monoclinic HfO<sub>2</sub>, H interstitial paired with a Sr dopant on a Hf site, spin magnetic moments of 1 and 0 μB in charge states -2 and -3, respectively
functional: HSE06
remark: one charge is never the lowest (negative U); the pair isn't bound at some charges; such values missed their lab check
Franck–Condon shift d<sub>FC</sub> in charge state -2, from the geometry of charge state -3: 1.62 eV
Franck–Condon shift d<sub>FC</sub> in charge state -3, from the geometry of charge state -2: 2.27 eV